Zr2TiCo3Cu6 in Fmmm, +1.6% biaxial strain in the (001) plane | HISS | density of states within about 0.4 eV of the Fermi level 0.236 states/eV per atom
Ag6Au2In3Pd in P3m1 | TASK | density of states within about 0.4 eV of the Fermi level 0.266 states/eV per atom
NbPdSi in Pnma, biaxial ε∥ = -2.4%, (010) plane | HSEsol+SOC (remark: doubtful: the average over energy may be far from the value at the Fermi level itself, and can even change the other way) | density of states within about 0.4 eV of the Fermi level 0.415 states/eV per atom
Au2SbSn in Pmc2_1 | hybrid DFT (HSE06) | density of states within about 0.4 eV of the Fermi level 0.385 states/eV per atom
GaPt2Sn in Fdd2 | DFT (r2SCAN) | density of states within about 0.4 eV of the Fermi level 0.332 states/eV per atom | shear modulus (Hill average) 41.08 GPa | Young's modulus (Hill average) 112.2 GPa | Poisson's ratio (Hill average) 0.365 | longitudinal speed of sound in a polycrystal 3.858 km/s | transverse speed of sound in a polycrystal 1.777 km/s
FeMn3Ti4 in I4/mmm, uniaxially strained by +1.6% along [001] | DFT-PBEsol | density of states within about 0.4 eV of the Fermi level 1.071 states/eV per atom | energy relative to the unstrained cell 3.212 meV/atom | uniaxial stress, positive in tension 4.883 GPa
Al2Co3Mn in P-3m1, uniaxially strained by -1.5% along [0001] | DFT (r2SCAN) | density of states within about 0.4 eV of the Fermi level 0.509 states/eV per atom | spin polarisation near the Fermi level 41.97 % | largest spin moment on one atom 2.920 μB
Co2FePt5 in Amm2 | DFT-PBEsol | density of states within about 0.4 eV of the Fermi level 1.083 states/eV per atom | spin polarisation near the Fermi level -42.90 % | largest spin moment on one atom 3.090 μB | energy relative to the Cmmm order -12.89 meV/atom
SSe7V4 in P3m1, spin polarization neglected | rSCAN | density of states within about 0.4 eV of the Fermi level 0.644 states/eV per atom
Hf3TiSe5Te3 in P3m1, +1.6% uniaxial strain along [1-100] | DFT (LDA) | density of states within about 0.4 eV of the Fermi level 0.307 states/eV per atom
Ir10NbV in C2/m, cell parameters taken from ZrNbIr10 | SCAN+rVV10 | density of states within about 0.4 eV of the Fermi level 0.675 states/eV per atom
MoPt4Si6W in Pm, biaxial ε∥ = -3%, (001) plane | DFT (LDA) | density of states within about 0.4 eV of the Fermi level 0.227 states/eV per atom